* K2CaTiSe4 [P-1], P-1 order: DFT-HSE06 (remark: doubtful: it includes the strain energy of another functional's geometry) energy relative to the P2/m order -29.95 meV/atom
* Ca2LaInS4 [Imma], Imma order with 62% unlike pairs: DFT-r2SCAN energy relative to the P2/m order 8.440 meV/atom